Calculated properties

HCOOH(ads) → CHOH(ads) + O(ads) on MeCp-covered Ru(0001) (1.9 MeCp/nm²), 1.59 nm² cell by r2SCAN+rVV10//rev-vdW-DF2 (remark: the same calculation in rev-vdW-DF2 missed its lab check on clean surfaces' barriers) -> activation barrier from the adsorbed reactant 0.71 eV